| compound | space group | case | method | result |
|---|---|---|---|---|
| RhCo$_{5}$Ni$_{4}$ | P1, #1 | Cu$_{Ni}$ (site 2 of 4), on 1 of 12 sublattice sites | PBEsol | substitutional energy 0.31 eV |
| CaMgTi$_{2}$O$_{6}$ | Pmn2$_{1}$, #31 | - | PBEsol | mean atomic volume 10.4 Å³/atom |
| MgO$_{8}$Cl$_{2}$ | P2$_{1}$/c, #14 | - | LDA | calculated largest spacing between adjacent energy levels near the Fermi level 5.447 eV; calculated ε(lowest unoccupied) − ε(highest occupied) 5.447 eV |
| SrReO$_{3}$ | C2/m, #12 | Sb$_{Re}$, on 1 of 6 sublattice sites | HSE06 | calculated largest spacing between adjacent energy levels near the Fermi level 1.849 eV; calculated ε(lowest unoccupied) − ε(highest occupied) 1.849 eV |